## MgCdS2 (space group P-4m2)
DFT-r2SCAN results
density: 3.48 g/cm³
energy above competing phases: 17 meV/atom
cohesive energy: 3.40 eV/atom

## Pt5CdAs (space group P4/mmm), (001) surface
DFT-r2SCAN results
adsorption energy of O by r2SCAN: 1.689 eV
adsorption energy of OOH by r2SCAN: 3.87 eV
adsorption energy of O less that of OOH by r2SCAN: -2.19 eV

## orthorhombic KAgS (space group Pnma)
DFT-r2SCAN results
net moment: 0.00 μB per atom

## zinc-blende GaSb (space group F-43m)
DFT-HSE06 results
net moment: 0.00 μB per atom

## rhombohedral Ba4CoRe2O12 (space group R-3m)
DFT-r2SCAN results
energy of formation: -2.47 eV per atom

## hexagonal ZnTe (space group P6_422)
a fit to the RPA's screening (on r²SCAN's bands) results
inverse range of the screening: 1.21 Å⁻¹

## ternary skutterudite Ge3Ir2S3
DFT-HSE06 results
calculated least direct gap: 1.87 eV

## triclinic TiV15O24 (space group P1)
r²SCAN+U results
bulk modulus: 218 GPa